DFT results

compound; symmetry; functional; C 2p PDOS per atom integrated over occupied states; band center ε_2p − E_VBM of occupied C states [eV]; H 1s PDOS per atom integrated over occupied states; band center ε_1s − E_VBM of occupied H states [eV]; O 2p PDOS per atom integrated over occupied states; band center ε_2p − E_VBM of occupied O states [eV]
triclinic C₁₆H₂₀O₂; P1̄; r2SCAN+rVV10; 2.9; -5.27; 0.7; -5.62; 4.2; -5.05